Relaxed structures from a DFT study of these cases:
- bis(ethylbenzene)molybdenum adsorbed on a full inhibitor layer of butanethiol (bound by BuSH → C4H9S* + ½ H2; 6.1 per nm²) on bare W(110)
- the reaction Mo(PhEt)2 → C16H19Mo* + H* (by C-H scission; Mo(PhEt)2 = bis(ethylbenzene)molybdenum) at a full inhibitor layer of butanethiol (bound by BuSH → C4H9S* + ½ H2; 6.1 per nm²) on bare W(110)
- the reaction [C4H9S]* + Mo(PhEt)2 → [C4H9S]Mo(PhEt)* + PhEt (Mo(PhEt)2 = bis(ethylbenzene)molybdenum) at a full inhibitor layer of butanethiol (bound by BuSH → C4H9S* + ½ H2; 6.1 per nm²) on bare W(110)
- bis(ethylbenzene)molybdenum adsorbed on a full inhibitor layer of butanethiol (bound by BuSH → C4H9S* + ½ H2; 6.1 per nm²), less one molecule per cell, on bare W(110)
- the reaction Mo(PhEt)2 → C16H19Mo* + H* (by C-H scission; Mo(PhEt)2 = bis(ethylbenzene)molybdenum) at a full inhibitor layer of butanethiol (bound by BuSH → C4H9S* + ½ H2; 6.1 per nm²), less one molecule per cell, on bare W(110)
- the reaction [C4H9S]* + Mo(PhEt)2 → [C4H9S]Mo(PhEt)* + PhEt (Mo(PhEt)2 = bis(ethylbenzene)molybdenum) at a full inhibitor layer of butanethiol (bound by BuSH → C4H9S* + ½ H2; 6.1 per nm²), less one molecule per cell, on bare W(110)

They can include metastable forms and reference structures, such as a clean host or a free molecule. Learned potentials proposed many of the starting structures, and made any amorphous part.

A slab (C32H72S8W84), relaxed in r2SCAN+rVV10 with the first 42 atoms held:
196
Lattice="12.9382 0 0 -5.9863 11.47 0 0 0 27.5" pbc="T T F"
W 3.862 0.273 6
W 11.586 0.819 6
W 6.373 1.365 6
W 1.159 1.912 6
W 8.883 2.458 6
W 3.669 3.004 6
W -1.545 3.55 6
W 6.179 4.096 6
W 0.965 4.643 6
W 8.69 5.189 6
W 3.476 5.735 6
W -1.738 6.281 6
W 5.986 6.827 6
W 0.772 7.374 6
W 8.497 7.92 6
W 3.283 8.466 6
W -1.931 9.012 6
W 5.793 9.558 6
W 0.579 10.104 6
W -4.635 10.651 6
W 3.09 11.197 6
W 0 0 8.235
W 7.724 0.546 8.235
W 2.51 1.092 8.235
W 10.235 1.639 8.235
W 5.021 2.185 8.235
W -0.193 2.731 8.235
W 7.531 3.277 8.235
W 2.317 3.823 8.235
W 10.042 4.37 8.235
W 4.828 4.916 8.235
W -0.386 5.462 8.235
W 7.338 6.008 8.235
W 2.124 6.554 8.235
W -3.09 7.101 8.235
W 4.635 7.647 8.235
W -0.579 8.193 8.235
W 7.145 8.739 8.235
W 1.931 9.285 8.235
W -3.283 9.832 8.235
W 4.441 10.378 8.235
W -0.772 10.924 8.235
W 8.873 2.476 10.441
W 3.279 8.465 10.449
W 3.863 0.275 10.459
W 11.581 0.827 10.475
W 6.377 1.355 10.459
W 1.155 1.895 10.491
W 3.666 3.002 10.473
W -1.529 3.564 10.492
W 6.165 4.098 10.462
W 0.948 4.628 10.473
W 8.697 5.183 10.459
W 3.467 5.739 10.481
W -1.744 6.287 10.476
W 5.984 6.827 10.468
W 0.772 7.364 10.49
W 8.484 7.918 10.459
W -1.925 9.004 10.461
W 5.798 9.572 10.496
W 0.581 10.096 10.473
W -4.624 10.647 10.459
W 3.089 11.193 10.48
W 7.726 0.551 12.608
W 2.529 1.085 12.64
W 10.239 1.637 12.615
W 4.833 4.91 12.644
W 7.325 5.997 12.641
W 2.148 6.584 12.601
W -0.563 8.181 12.645
W 7.14 8.716 12.634
W -3.274 9.809 12.617
W 5.037 2.165 12.655
W -0.178 2.744 12.704
W 7.54 3.256 12.654
W 2.338 3.796 12.652
W 10.027 4.373 12.671
W -3.102 7.09 12.657
W 4.616 7.629 12.687
W 1.918 9.269 12.705
W 4.407 10.309 12.653
W -0.776 10.917 12.663
W -0.379 5.435 12.784
W -5.959 11.455 12.769
S 11.181 0.334 14.393
S 3.975 3.464 14.47
S 6.292 7.235 14.476
S 0.808 10.597 14.509
S -4.22 11.074 14.494
S -1.566 7.01 14.556
S 8.925 3.412 14.662
S 0.297 4.07 14.736
H 8.494 0.549 15.468
H 6.894 1.296 15.571
C 7.457 0.378 15.759
H 7.677 5.186 15.763
H -1.78 9.087 15.772
H 3.364 0.65 15.943
H 1.828 1.546 15.927
H -1.643 3.195 15.925
H 4.109 5.417 15.879
H 6.916 9.139 15.86
C 2.277 0.553 16.019
C 4.481 4.398 16.01
H 5.575 4.409 15.996
C 8.551 4.597 16.048
H 8.053 7.782 15.999
C 6.994 8.06 16.01
C -1.272 8.151 16.021
C -0.915 3.972 16.141
H -1.437 4.929 16.138
H 9.404 5.272 16.145
H -0.194 8.33 16.053
C 11.176 0.691 16.211
H 10.419 1.476 16.297
H 12.157 1.123 16.418
H 3.927 10.532 16.81
H 5.631 10.243 17.092
C 4.856 11.011 17.133
H 7.407 3.195 17.215
H 2.83 3.718 17.196
C 3.925 3.724 17.247
H 6.236 6.482 17.243
H -2.859 7.325 17.217
H 5.229 7.912 17.23
C 1.361 11.391 17.201
H 4.24 2.674 17.26
C 8.334 3.778 17.309
C -1.781 7.514 17.299
C 6.273 7.576 17.254
H -3.735 10.267 17.255
H 1.672 10.342 17.292
H -5.233 11.174 17.278
C -4.142 11.286 17.272
H 0.42 2.827 17.383
H 9.14 3.039 17.4
C -0.166 3.754 17.441
H -1.304 6.537 17.433
H -0.732 10.906 17.357
H 5.632 1.129 17.619
H 0.566 4.562 17.574
C 5.976 0.11 17.832
H 8.07 0.506 17.783
H -1.987 9.338 18.428
C 2.292 0.533 18.541
H 3.38 0.645 18.519
H 10.014 0.928 18.549
H 1.89 1.551 18.541
H 11.122 2.894 18.514
C 4.387 4.407 18.53
H 5.481 4.461 18.528
H 7.484 5.348 18.493
H 4.032 5.445 18.537
H 8.006 7.775 18.512
C 6.945 8.052 18.54
C -1.497 8.364 18.532
C 10.702 0.075 18.56
C 8.289 4.616 18.578
H -0.422 8.57 18.573
H 6.928 9.147 18.575
C -1.087 3.696 18.654
H -1.665 4.624 18.708
H 9.213 5.198 18.66
H 11.668 0.479 18.888
H 3.264 10.087 19.235
C 0.036 11.36 19.339
H 0.445 10.377 19.583
C 4.219 10.51 19.556
H 4.93 9.692 19.656
H 6.665 0.637 19.813
H 4.312 2.663 19.816
H 7.161 3.197 19.767
H 2.827 3.614 19.815
C 3.918 3.683 19.785
C 8.092 3.769 19.827
H -3.018 7.496 19.817
C 6.302 7.482 19.8
H 5.222 7.645 19.802
C -1.943 7.699 19.827
H -3.707 10.265 19.844
C -4.115 11.279 19.812
H -0.952 11.428 19.8
H 0.227 2.544 19.943
H 8.911 3.053 19.944
H 6.46 6.405 19.878
H -5.204 11.195 19.877
C -0.334 3.483 19.96
H -1.43 6.745 19.975
H 0.383 4.29 20.135
H 4.075 10.949 20.546
H 2.216 0.338 20.704
H 4.248 4.197 20.691
H 8.05 4.379 20.732
H 6.712 7.944 20.701
H -1.733 8.33 20.693
H -1.013 3.449 20.815
